Computed values

According to DFT (r2SCAN), CsScMo2O8 (P-3m1) has a volume of 19.9 Å³/atom. At the PBE+D3(BJ) level, the (001) surface of rock salt KF (16.3 Å thick film) shows an electron affinity χ of 0.80 eV. According to DFT-PBEsol, a nickel atom occupying a zinc lattice site (site 1 of 2) in MgZn4O5 (C2/m, no. 12) (1 out of 12) has a total spin moment m_s of the cell of 2 μ_B and a highest spin moment of any atom of 1.514 μ_B. According to DFT-PBEsol, VF3 (R-3c) has a D(E) averaged from about 0.4 eV below to about 0.4 eV above E_F of 0.632 states/eV per atom, a spin polarization P close to the Fermi level of 100 % and a highest spin moment of any atom of 1.876 μ_B. According to r²SCAN+rVV10, the (110) surface of Pb4SSe3 (P4/mmm, no. 123) (9.1 Å thick film) (remark: doubtful: it includes the strain energy of another functional's geometry) has an E_surf of 0.41 J/m^2. According to DFT-PBEsol, TiSi3C4 (P-4m2, no. 115) has a cell length a of 3.133 angstrom and a length of lattice vector c of 8.990 angstrom. At the PBEsol0 level, Sn3GeSi2N8 (Imm2, no. 44) shows a calculated largest gap near E_F of 2.876 eV and a calculated energy gap between occupied and unoccupied states of 2.876 eV. According to EAM (force field), the (10-11) surface of Fe2Ni (P-3m1, no. 164) (7.9 Å thick film) has an E_surf of 1.56 J/m^2. According to optB88-vdW, the (10-10) surface of Ga3AlIn2N6 (P31m, no. 157) (4.9 Å thick film) (remark: doubtful: it includes the strain energy of another functional's geometry) has an E_surf of 1.78 J/m^2. According to DFT-PBEsol, CdSnSb2 (R3m, no. 160) has an E_f of 0.04 eV per atom. At the PET-MAD-S 1.6 (machine-learned potential) level, the (100) surface of AgLiS (Cmcm, no. 63) (9.0 Å thick film) shows an E_surf of 0.41 J/m^2. According to DFT-PBEsol, the (100) surface of Nb2CTe (Imm2, no. 44) (6.4 Å thick film) (remark: doubtful: it includes the strain energy of another functional's geometry) has an E_surf of 0.94 J/m^2. According to r²SCAN+D3(BJ), the (010) surface of RbTlTe (Pnma, no. 62) (10.2 Å thick film) (remark: doubtful: it includes the strain energy of another functional's geometry) has an E_surf of 0.28 J/m^2. At the DFT (r2SCAN) level, InGa2Al2PAs4 (Cm, no. 8) (remark: doubtful: it includes the strain energy of another functional's geometry) shows an energy relative to the composition-weighted average of In3Al2PAs4 and Ga3Al2PAs4 in their Cm forms of 7.944 meV atom⁻¹. At the GW (G0W0 from PBEsol) level, Mg4AsBr3Cl2 (P-62m, no. 189) shows a calculated band gap E_g of 3.65 eV. At the DFT (LDA) level, the (10-10) surface of ZrTi2N3 (P-3m1) (10.6 Å film) shows a D(E) averaged from about 0.2 eV below to about 0.2 eV above E_F of 0.496 states/eV per atom.